{"formula": "Li₂ZrSe₃", "sg": "#12", "xc": "r2SCAN meta-GGA", "nearest neighbours (Zr–Se) [Å]": 2.69, "nearest neighbours (Li–Se) [Å]": 2.70}
{"formula": "Na₂Al₂SiS₆", "sg": "#9", "xc": "r2SCAN meta-GGA", "electron effective mass [electron masses]": 0.60}
{"formula": "Pd2AuZn9", "sg": "P4/mmm", "xc": "r2SCAN meta-GGA", "nearest neighbours (Pd–Zn) [Å]": 2.67, "nearest neighbours (Zn–Zn) [Å]": 2.67, "nearest neighbours (Au–Zn) [Å]": 2.74}
{"formula": "Ca2CrNbO6", "sg": "I4/m", "xc": "r²SCAN+U", "mean Bader basin volume (Ca) [Å³]": 11.8, "mean Bader basin volume (Cr) [Å³]": 7.4, "mean Bader basin volume (Nb) [Å³]": 8.6, "mean Bader basin volume (O) [Å³]": 12.6}
{"formula": "Ti₃Nb₄Mo₂", "sg": "#12", "xc": "r2SCAN meta-GGA", "interband ε2 (3 eV)": 19, "interband ε2 (5 eV)": 14}
{"formula": "EuAsO₂I", "sg": "#11", "case": "Eu-151 Moessbauer spectrometry", "xc": "r2SCAN meta-GGA", "isomer shift against EuF3 (Eu) [mm/s]": -13.0, "quadrupole coupling (Eu) [mm/s]": 12.43, "field gradient Vzz (Eu) [×10²¹ V/m²]": 9.89, "field gradient's asymmetry (Eu)": 0.80}
{"formula": "LaZn2", "sg": "Fd-3m", "xc": "r2SCAN meta-GGA", "reflectance (450 nm) [%]": 68, "reflectance (550 nm) [%]": 68, "reflectance (633 nm) [%]": 69, "reflectance (650 nm) [%]": 67}
{"formula": "Ca₁₃Nb₃Si₈O₃₆", "sg": "#1", "xc": "r2SCAN meta-GGA", "magnetisation [T]": 0.015}
{"formula": "Fr₂MnFe(CN)₆", "sg": "#225", "xc": "r2SCAN meta-GGA", "magnetisation [T]": 0.20}
{"formula": "Ir₂Si", "sg": "#225", "xc": "r2SCAN meta-GGA", "permittivity at 633 nm (ε1)": -12, "permittivity at 633 nm (ε2)": 8.2}
{"formula": "Nb₅Ru₆Cu", "sg": "#71", "xc": "r2SCAN meta-GGA", "colour CIELAB (L*)": 82, "colour CIELAB (a*)": -1, "colour CIELAB (b*)": -1, "colour CIELAB (C*)": 2}
{"formula": "Ti₃PtGa₂", "sg": "#123", "xc": "r2SCAN meta-GGA", "states at Fermi level with spin-orbit coupling [per eV per atom]": 0.47}
{"formula": "Ag2ZnAl3", "sg": "P63/mmc", "xc": "r2SCAN meta-GGA", "width of hyperbolic range [eV]": 0.00, "mean interband ε2 from 800 to 2500 nm": 84}
{"formula": "ZnSnBiSb", "sg": "#160", "xc": "r²SCAN+rVV10", "band centre from the Fermi level (filled shells, Bi 6s) [eV]": -11.07, "electrons per atom (filled shells, Bi 6p)": 4.0, "band centre from the Fermi level (filled shells, Bi 6p) [eV]": -2.45, "electrons per atom (filled shells, Sb 5s)": 1.7, "band centre from the Fermi level (filled shells, Sb 5s) [eV]": -9.78, "electrons per atom (filled shells, Sb 5p)": 3.5}
{"formula": "Ba3Mn2PuO9", "sg": "P-3m1", "xc": "r²SCAN+U", "mean Bader charge (Ba) [e]": 1.57, "mean Bader charge (Mn) [e]": 1.93, "mean Bader charge (Pu) [e]": 2.44, "mean Bader charge (O) [e]": -1.23}
{"formula": "Ba₄Zn₃Ga", "sg": "#25", "xc": "r2SCAN meta-GGA", "mean Bader charge (Ba) [e]": 1.00, "mean Bader charge (Zn) [e]": -0.94, "mean Bader charge (Ga) [e]": -1.15}
{"formula": "WCr₃B₂", "sg": "#42", "xc": "r2SCAN meta-GGA", "resistivity times mean free path along worst axis [×10⁻¹⁶ Ω m²]": 15.6}
{"formula": "ScZrIn", "sg": "#194", "xc": "r2SCAN meta-GGA", "quadrupole coupling size (Zr) [MHz]": 12.6, "highest NQR line (Zr) [MHz]": 3.68, "field gradient Vzz (In) [×10²¹ V/m²]": 4.08, "field gradient's asymmetry (In)": 0.21, "quadrupole coupling size (In) [MHz]": 76.2, "highest NQR line (In) [MHz]": 12.7}
{"formula": "SrGa₂O₄", "sg": "#122", "xc": "r2SCAN meta-GGA", "electrons per atom (filled shells, Ga 4s)": 0.5, "band centre from the valence band top (filled shells, Ga 4s) [eV]": -5.06, "electrons per atom (filled shells, Ga 4p)": 0.8, "band centre from the valence band top (filled shells, Ga 4p) [eV]": -2.73, "electrons per atom (filled shells, O 2p)": 5.0, "band centre from the valence band top (filled shells, O 2p) [eV]": -1.62}
{"formula": "Ca2Ni4As3P", "sg": "P-4m2", "xc": "r2SCAN meta-GGA", "shear modulus [GPa]": 42.0, "Young's modulus [GPa]": 112, "Poisson ratio": 0.33, "density [g/cm³]": 6.02, "hydrostatic bulk modulus [GPa]": 112, "universal anisotropy index": 0.12}
{"formula": "SrCa3Si2", "sg": "Pmc21", "xc": "r2SCAN meta-GGA", "shear modulus [GPa]": 24.0, "Young's modulus [GPa]": 59.5, "Poisson ratio": 0.24, "density [g/cm³]": 2.52, "hydrostatic bulk modulus [GPa]": 38.0, "universal anisotropy index": 0.18}
{"formula": "BaLaReN₄", "sg": "#11", "xc": "r2SCAN meta-GGA", "electron mass (at 4° from c) [m_e]": 0.80, "electron mass (along b) [m_e]": 0.92, "electron mass (at 4° from the normal to the bc plane) [m_e]": 6.1}
{"formula": "Rb2NiBr4Cl2", "sg": "I4/mmm", "xc": "r²SCAN+U+rVV10", "magnetisation [T]": 0.014, "spin polarisation at Fermi level [%]": 49}
{"formula": "CaLa2RhO6", "sg": "P21/c", "xc": "r²SCAN shifted to the HSE06 gap", "refractive index at 589 nm (at 21° from c)": 1.64, "refractive index at 589 nm (along b)": 2.06, "refractive index at 589 nm (at 55° from a)": 2.21}
{"formula": "VCrIrPt", "sg": "Pmmm", "xc": "r2SCAN meta-GGA", "magnetic moment [μB per atom]": 0.38}
{"formula": "CaV2(PO4)2", "sg": "C2/c", "xc": "r²SCAN+U", "energy above hull [meV/atom]": 36, "density [g/cm³]": 3.45}
{"formula": "Na₂Cu₂B₁₂O₂₁", "sg": "#15", "xc": "HSE06 hybrid DFT", "theoretical band gap [eV]": 4.57}
{"formula": "Rb₂LiBiCl₆", "sg": "#225", "xc": "r²SCAN+rVV10", "band centre from the valence band top (filled shells, Cl 3p) [eV]": -1.73}
{"formula": "BaAu₂SnSe₃S", "sg": "#1", "xc": "r²SCAN+rVV10", "bulk modulus [GPa]": 32}
{"formula": "Sc₅Co₂Cu", "sg": "#140", "xc": "r2SCAN meta-GGA", "magnetisation [T]": 0.034, "spin polarisation at Fermi level [%]": -5}
{"formula": "CoRh3Pt2", "sg": "C2/m", "xc": "r2SCAN meta-GGA", "states at the Fermi level per eV per atom of its element (Co 3d)": 1.25, "states at the Fermi level per eV per atom of its element (Rh 4d)": 1.30, "states at the Fermi level per eV per atom of its element (Pt 5d)": 0.72}
{"formula": "YVO₃", "sg": "#15", "xc": "r²SCAN+U", "distance to the next valence band of its spin [eV]": 0.04}